1. bare Cu2O(111), surface Cu atom (bonded to O, and to Cl of the adsorbate; 0.6 Å below the adsorbate-free surface's top heavy atom) beside reacted HCl (split into Cl (on Cu) and H (on O)), coverage 0.81 per nm²: PBEsol ΔSCF on r2SCAN+rVV10 geometries (remark: its lab check passed, but had no case like this; another termination may be more stable; the surface is metastable, as it has a lower form; includes a rearrangement of the slab; other products may be lower; less sure for a transition metal in a compound) Cu 2p3/2 binding energy shift relative to the substrate peak 0.24 eV